First-principles data

CoNiSi4 [Pmmn], neutral N interstitial (N_{i}), 24-atom cell, from the pure elements; SevenNet-0 (machine-learned potential); formation energy: 1.0 eV
KAu4Sn2 [I4/mcm]; PBE+D3(BJ); near-Fermi-level density of states (DOS, window half-width ≈ 0.4 eV): 0.344 states/eV per atom